Simulation summary

Compound	Symmetry	Method	Size of the spin moment per copper atom with spin-orbit interaction included [Bohr magnetons]	Size of the spin moment per plutonium atom with spin-orbit interaction included [Bohr magnetons]	Total spin magnetic moment with spin-orbit coupling [μB per formula unit]
CsCuPuCl6	No. 5	r2SCAN+rVV10	0.36	4.11	3.85